{"compound": "Ge2SiN4", "space_group": "R3m", "system": "Ga substituting for Ge (4-fold site), 1 in 8", "method": "PBEsol", "substitution energy [eV]": 0.9}